DFT results

the reaction MoCl4* → MoCl3* + Cl* on Mo(110) precovered with 10.7 CO per nm² (1.12 nm² cell) was studied in rev-vdW-DF2 (remark: this method missed its lab check on clean surfaces' barriers; the saddle has no imaginary mode on a rigid slab; it binds differently on the clean surface), where its energy of the transition state less that on the clean surface, both relative to the gas equals 4.59 eV. the reaction Ru(EtCp)2* → Ru(cyclo[C(CH2CH3)CCHCHCH])(EtCp)* + H* on Ru(10-15) precovered with 5.9 CO per nm² (1.69 nm² cell) was studied in RPBE//rev-vdW-DF2 (remark: the barrier may be too low, as DFT didn't follow the whole path), where its energy of the transition state less that on the clean surface, both relative to the gas equals 0.68 eV.